First-principles data

[r²SCAN+D3(BJ)] CaMgP2Se6 (space group R3), sheet, 4 layers: hole mass (harmonic mean over directions) = 0.847 m_e